free-standing HfO<sub>2</sub> slab (parent phase: polar orthorhombic Pca21, orientation: (100), cation layers: 6), bulk P along [001], H<sub>2</sub>O surface density of 4 per 25 Å² on each of the two faces
functional: PBEsol on r²SCAN+rVV10 geometries
remark: not checked against measurements
energy relative to the bulk monoclinic (P21/c) phase and free H2O at 0 K: -226.7 meV per cation
energy of the crystal that it was cut from relative to the bulk monoclinic (P21/c) phase: 60.0 meV per cation

freestanding (-101)-oriented monoclinic Hf<sub>0.5</sub>Zr<sub>0.5</sub>O<sub>2</sub> (P21/c) thin film with a thickness of 8 cation layers, Hf and Zr on alternating planes, each surface covered with 5 H<sub>2</sub>O per 35 Å² cell
functional: r²SCAN+rVV10
remark: not checked against measurements
energy relative to the bulk monoclinic (P21/c) phase and free H2O at 0 K: -247.7 meV per cation

freestanding (-101)-oriented monoclinic ZrO<sub>2</sub> (P21/c) thin film with a thickness of 8 cation layers, 4 H<sub>2</sub>O(ads) per side per cell, cell area 35 Å²
functional: r²SCAN+rVV10
remark: not checked against measurements
energy relative to the bulk monoclinic (P21/c) phase and free H2O at 0 K: -164.6 meV per cation